CdGeN2 (space group P41212), carriers: holes
functional: HSE06
minimum vertical separation between the two highest valence bands near the VBM (HSE06): 0.17 eV